Calculated properties

Nb14RuIr (Cmmm) was studied in r²SCAN, where its free-carrier plasma frequency equals 5.94 eV, its vF,rms equals 5.35 ×10⁵ m/s, its ρλ equals 8.05 ×10⁻¹⁶ Ω m², its lowest free-carrier plasma energy equals 5.04 eV, its ωp,max equals 6.98 eV and its resistivity × MFP along the best axis equals 5.98 ×10⁻¹⁶ Ω m².
KVCl5 (Imm2) was studied in r²SCAN+U+rVV10, where its distance to the convex hull equals 96 meV atom⁻¹ and its ρ equals 1.98 g/cm3.
SrMgNiGa (R3m) was studied in r²SCAN, where its reflectance at 450 nm equals 49 %, its reflectance at 550 nm equals 56 %, its reflectance at 633 nm equals 48 % and its reflectance at 650 nm equals 49 %.
Sc4Co4Ga (C2/m) was studied in r²SCAN, where its density of states at the Fermi level equals 0.69 per eV per atom.